Computed values

Crystal  Symmetry  Theory  Result
monoclinic C9H10BF3N3P  P21, no. 4  r2SCAN+rVV10  mean Bader basin volume (C) 10.8 Å³; mean Bader basin volume (H) 6.3 Å³; mean Bader basin volume (B) 1.2 Å³; mean Bader basin volume (P) 22.4 Å³; mean Bader basin volume (N) 11.4 Å³; mean Bader basin volume (F) 16.2 Å³
CsMgMnCl6  C2  r2SCAN+U+rVV10  mean Bader basin volume (Cs) 38.6 Å³; mean Bader basin volume (Mg) 5.5 Å³; mean Bader basin volume (Mn) 9.6 Å³; mean Bader basin volume (Cl) 31.4 Å³
monoclinic La2IrSn2  C2/m, no. 12  r2SCAN meta-GGA  mean Bader basin volume (La) 24.4 Å³; mean Bader basin volume (Ir) 28.8 Å³; mean Bader basin volume (Sn) 32.2 Å³
orthorhombic NbNi2B4  Immm, no. 71  r2SCAN meta-GGA  mean Bader basin volume (Nb) 10.6 Å³; mean Bader basin volume (Ni) 9.7 Å³; mean Bader basin volume (B) 7.6 Å³
tetragonal ordered BaPd2Sn1.5Ge0.5  P-4m2, no. 115  r2SCAN meta-GGA  mean Bader basin volume (Ba) 25.9 Å³; mean Bader basin volume (Pd) 23.4 Å³; mean Bader basin volume (Sn) 23.7 Å³; mean Bader basin volume (Ge) 21.4 Å³
orthorhombic TiV3C  Pnma, no. 62  r2SCAN meta-GGA  mean Bader basin volume (Ti) 11.6 Å³; mean Bader basin volume (V) 12.4 Å³; mean Bader basin volume (C) 11.3 Å³
cubic TiCrIrAl  F-43m, no. 216  r2SCAN meta-GGA  mean Bader basin volume (Ti) 9.3 Å³; mean Bader basin volume (Cr) 13.1 Å³; mean Bader basin volume (Ir) 27.5 Å³; mean Bader basin volume (Al) 6.4 Å³
Cs2Cu3PuCl12  C2/m  r2SCAN+U+rVV10  mean Bader basin volume (Cs) 43.6 Å³; mean Bader basin volume (Cu) 10.9 Å³; mean Bader basin volume (Pu) 18.1 Å³; mean Bader basin volume (Cl) 30.7 Å³